First-principles data

When a Ga atom (bonded to 5 O at 1.86 to 2.05 Å) in amorphous indium-gallium oxide (1:5 In:Ga) (defect-free, melt-quenched sample 3) is calculated with HSE06 on r²SCAN geometries (remark: such values missed their lab check; a learned potential made the glass), the quadrupole coupling C_Q of ⁷¹Ga is -15.7 MHz. When a Ga atom (bonded to 4 O; 2.91 Å from the defect) at interstitial H (charge -1; as H on metal; nearest metals Zn at 1.6 Å, Ga at 1.8 Å, Ga at 2.4 Å, Ga at 2.8 Å and Ga at 2.9 Å) in amorphous 1:4:1 indium-gallium-zinc oxide is calculated with LAK on r²SCAN geometries (remark: such values missed their lab check; a learned potential made the glass; usually not the lowest form at this charge; includes a lasting rearrangement of the glass), the quadrupole coupling C_Q of ⁷¹Ga is -13.3 MHz. We ran r2SCAN on a Ga atom (bonded to 4 O; 3.61 Å from the defect) at an O vacancy (charge 0; the missing O was bonded to 2 In and 1 Ga; nearest metals In at 1.6 Å, Ga at 1.8 Å, In at 2.7 Å, Ga at 3.0 Å and Ga at 3.3 Å) in amorphous indium-gallium oxide (1:2 In:Ga) (remark: such values missed their lab check; a learned potential made the glass) and found that its quadrupole coupling C_Q of ⁷¹Ga is 19.7 MHz and its field-gradient asymmetry η is 0.71.